First-principles data

DFT-PBE run on Li₄BaNaSi₂ (Pmm2), gallium substitutional on lithium (site 2 of 2), 12.5% Ga substitution finished: average DOS within approximately ±0.4 eV of the Fermi level = 0.213 states/eV per atom
DFT-r2SCAN run on ZrTi₃N₄ (Pm3̄m), lead substitutional on zirconium, 1 out of 4 finished: a-axis length = 4.379 Å, avg. dopant–NN distance (6 neighbors) = 2.237 Å, ΔV_atom/V_atom = 2.094 %